formula & symmetry & case & theory & remark & result \\
\hline
fluorite-type Al$_{2}$Cu & - & (110) surface plane, thickness t = 10.1 Å & PBE+D4 & doubtful & electronic density of states near the Fermi level (within about 0.2 eV) 0.322 states/eV per atom \\
Ni$_{2}$AsBi & P$\bar{6}$m2, #187 & (11$\bar{2}$0) surface plane, thickness t = 3.8 Å & PBEsol & - & electronic density of states near the Fermi level (within about 0.2 eV) 0.582 states/eV per atom \\
fcc Co & - & (001) surface plane, thickness t = 3.5 Å & r2SCAN & - & electronic density of states near the Fermi level (within about 0.2 eV) 0.666 states/eV per atom; spin polarization around the Fermi energy -61.34 %; highest spin magnetic moment among all atomic sites 1.942 μ_B \\
WRuO$_{4}$ & Cmmm, #65 & (100) surface plane, thickness t = 10.1 Å & PBE & - & electronic density of states near the Fermi level (within about 0.2 eV) 0.608 states/eV per atom \\